Crystal  System  Method  Remark  Vertical PL energy, conduction band electron captured by the defect at q = -1 [eV]  Vertical photoionization energy for electron emission from charge state -2 [eV]
baddeleyite-type HfO₂  Hf-site Co (Co_Hf), net spin 4 μB at charge -1 and 3 μB at charge -2  HISS  such values missed their lab check  3.05  5.21